formula & space group & case & method & remark & result \\
\hline
monoclinic Ni$_3$Sb$_2$As$_2$ (010) surface & P2$_1$/c & 9.5-Å-thick slab & r2SCAN+rVV10 & - & work function Φ 4.81 eV \\
trigonal Ga$_8$TeSe$_6$S & P3m1 & point defect V$_{\mathrm{Ga}}^{0}$ (site 2 of 8), 48-atom host supercell, chemical potentials taken from the elemental phases & r2SCAN+D3(BJ)-ATM & doubtful: it includes the strain energy of another functional's geometry & formation enthalpy 2.53 eV \\
monoclinic Zr$_5$C$_4$N & C2/m & point defect V$_{\mathrm{C}}^{0}$ (site 1 of 2), 30-atom host supercell, chemical potentials taken from the elemental phases & HSE06 & doubtful: it includes the strain energy of another functional's geometry & formation enthalpy 1.57 eV \\
fluorite-type NiSi$_2$ & - & - & LDA & - & density of electronic states g(E) within roughly 0.4 eV on either side of the Fermi level 0.274 states/eV per atom \\
cubic Hf$_3$VC$_4$ & Pm$\bar{3}$m & point defect v$_{\mathrm{Hf}}^{0}$, 32-atom host supercell, chemical potentials taken from the elemental phases & HSE06 & doubtful: it includes the strain energy of another functional's geometry & formation enthalpy 7.40 eV \\
Mg8In & I4/mmm & neutral Mg vacancy (next to 2 In and 10 Mg), 27-atom cell & LDA & - & density of electronic states g(E) within roughly 0.4 eV on either side of the Fermi level 0.439 states/eV per atom \\
monoclinic Cs$_2$Tl$_3$Cl$_5$ (100) surface & C2/m & 20.0-Å-thick slab & r2SCAN & - & E$_{vac}$ − E$_{VBM}$ 5.40 eV \\
rhombohedral Mg$_4$AuSn & R$\bar{3}$m & point defect Mn$_{\mathrm{Mg}}$ (10-fold site), sublattice concentration 1/16 & LDA & - & density of electronic states g(E) within roughly 0.4 eV on either side of the Fermi level 0.414 states/eV per atom; spin polarization near E$_F$ -11.38 %; maximum atom-resolved spin moment 3.992 μ_B \\